## reaction Ru(CH2CHCH2)2(cod)* → Ru(cyclo[CCH2CH2CHCHCH2CH2CH])(CH2CHCH2)2* + H* on Ru(0001) precovered with 10.1 H per nm², 1.59 nm² cell, cod: 1,5-cyclooctadiene
harmonic transition-state theory on optB88-vdW//rev-vdW-DF2 results
remark: the same calculation in rev-vdW-DF2 missed its lab check on clean surfaces' barriers; the search may have missed a lower arrangement of the layer; any barrier to entering the layer is left out; may be too fast, as any rise to the separated fragments isn't counted
log10 of the reactive sticking coefficient at 300 °C, neglecting site blocking by the layer: -3.0

## (101)-oriented alpha-cristobalite SiO2 with a silanol number of 4.9 OH/nm2 (all single silanols), reaction O-AlMe(OiPr)* + N2O → O-Al(OMe)(OiPr)* + N2 (oxidant's insertion; following O-H* + AlMe2(OiPr) → O-AlMe(OiPr)* + CH4; the grafted Al is bonded to one O and one OH of the surface), simulation box cross-sectional area: 1.63 nm2
r2SCAN+rVV10 results
net Hirshfeld charge on the reacting C centre at the saddle point: -0.18 e
net Hirshfeld charge on the reacting N centre at the saddle point: 0.14 e
net Hirshfeld charge on the reacting O centre at the saddle point: -0.15 e
highest occupied orbital energy E_HOMO of the reacted slab (vacuum level at zero, any gaseous product desorbed): -6.47 eV
slab ε_LUMO referenced to the vacuum level (after the step, any evolved gas removed): -1.53 eV

## amorphous 3:1:1 indium-gallium-zinc oxide, O atom (bonded to 1 In, 1 Ga and 1 Zn; to 2 In, 1 Ga and 1 Zn without the defect; 3.77 Å from the defect) at interstitial H (charge -1; as a hydroxyl; nearest metals In at 2.4 Å, In at 2.7 Å, In at 2.7 Å, In at 3.0 Å and Ga at 3.2 Å)
HSE06 on r2SCAN geometries results
remark: such values missed their lab check; a learned potential made the glass; the structure isn't a minimum in HSE06; it may ionize in a larger cell; metals trap two of the electrons, and in HSE06 such forms are almost never as stable as charge +1; the sign means little, as η is near 1
C_Q(¹⁷O): -4.56 MHz

## cubic Nb3Al (space group Pm-3n), self-supporting film (orientation (110), thickness 0.64 nm), 7 atomic layers, Nb termination top and bottom, bulk-truncated d_12(Nb–Al) = 0.92 Å
r2SCAN results
remark: not checked against measurements
energy per atom relative to the bulk crystal at 0 K (excess atoms referenced to Al metal): 0.699 eV atom⁻¹
nominal-area surface energy γ (0 K, excess atoms at the chemical potential of bulk Al metal): 2.05 J/m^2

## orthorhombic TiSi (space group Pnma), vacancy-mediated Cu diffusion, on the Si site, paired with a V_Si, axes b < c < a
PBEsol on r2SCAN geometries results
remark: not checked against measurements; an upper bound; activation energies built on it missed their lab check
migration energy along [010]: 2.86 eV
upper limit on the migration energy for diffusion in all three dimensions: 2.90 eV

## parallel bilayer of CdI2-type ZnBr2 on SnSe2 in AbC BcA stacking, stacking sequence read from the bottom up, capital letters denote anions, lattice-matched by strain
HSE06 on r2SCAN+rVV10 geometries results
remark: not checked against measurements
calculated electronic band gap: 1.41 eV

## 2-atom Au nanocluster on W(110) with O occupying threefold hollows in a (2×1) superstructure at 50% of a monolayer, putative global minimum, unreacted with the surface
r2SCAN+rVV10 results
remark: this method missed its lab check
average adatom–adatom binding energy per atom of the cluster, isolated-adatom reference (positive = attractive): 0.08 eV
single-atom removal energy, referenced to an isolated adatom on the surface: 0.16 eV
energy per atom relative to the bulk metal: 0.25 eV
E_b = (E_slab + n E_atom − E_cluster/slab)/n: 3.57 eV

## C diffusion along the Σ9 (114)[1-10] STGB in bcc Mo
r2SCAN results
remark: this method missed its lab check
interstitial C E_m ∥ [1-10]: 1.65 eV
interstitial C E_m ∥ [22-1]: 3.46 eV

## W substituting for Cu at the (112)[1-10] symmetric tilt grain boundary in θ-CuAl2, 1.21 at/nm² of solute
r2SCAN results
remark: not checked against measurements; may include another fault beside the boundary; a lower structure may exist
minimum E_seg with respect to an equivalent bulk CuAl2 site (negative if bound): -1.02 eV

## H-terminated diamond(100)-(2×1), one H per dimer atom, etch step (*C)2(*CH)CH + CF3(g) → (*C)2(*CH)C• + CHF3(g) (CF3• taking H), simulation box with 1.01 nm² in-plane area
HSE06-D3(BJ)//r2SCAN+rVV10 results
remark: not checked against measurements
ΔE_ads prior to reaction (< 0 when bound): -0.13 eV
energy of the separated products relative to the separated reactants: -0.05 eV
final-state energy relative to the separated reactants (products still adsorbed): -0.33 eV
desorption energy of the gas-phase product: 0.27 eV

## CH3C(CH2)CH3 on the Al/Cu-terminated η2-CuAl(001) surface, with a the longest and b the shortest cell axis
rev-vdW-DF2 results
shortest C-Al distance (adsorbate C, surface Al): 2.02 Å
r_max(C–C), adsorbate-internal bonds: 1.54 Å

## zincblende SiGe (space group F-43m), Si vacancy paired with a B atom occupying a Si lattice site, ordered compound, not a random alloy, M_tot(q = -2) = 1 μB, M_tot(q = -3) = 0 μB
DD-r2SCAN results
remark: the spin is unsure; the same atoms are lower as another defect; a lower electronic state was found; the pair isn't bound at some charges; such values missed their lab check
vertical excitation energy from the defect level to the CBM, initial charge state -3: 0.21 eV
vertical photoluminescence energy for hole capture at charge -3: 0.88 eV